| Crystal | Symmetry | Theory | Nearest-neighbour bond length d(Cu–S) [angstrom] | Nearest-neighbour bond length d(Li–S) [angstrom] | Nearest-neighbour bond length d(Pu–S) [angstrom] |
|---|---|---|---|---|---|
| PuCu2Li2S4 | C2/m | r2SCAN meta-GGA | 2.28 | 2.57 | 2.70 |